DFT (r2SCAN) predicts that an In atom (neighbours O at 2.06, 2.07, 2.13, 2.16 and 2.24 Å; nearest metal Zn at 2.87 Å; 7.41 Å from the defect) at an O vacancy holding one H (charge 0; as H on metal; the missing O was bonded to 2 In and 2 Zn; nearest metals Zn at 1.7 Å, Zn at 1.7 Å, In at 2.7 Å, Ga at 3.0 Å and In at 3.2 Å) in a-InGaZnO₄ obtained at a quenching rate of 270 K ps⁻¹ (remark: not checked against measurements; a learned potential made the glass; the structure isn't a minimum in HSE06; it may ionize in a larger cell; this method's Ga and In couplings were 30 to 70% too small in two measured radicals; the isotropic part lacks core polarization; this form is never the stable one in HSE06) has an isotropic part of the ¹¹⁵In hyperfine tensor of 110 MHz, a principal hyperfine parameter Aii of ¹¹⁵In (smallest in magnitude) of 107 MHz, a principal value of A(¹¹⁵In) with the second-largest magnitude of 107 MHz and a ¹¹⁵In hyperfine interaction along the principal axis of strongest coupling of 118 MHz.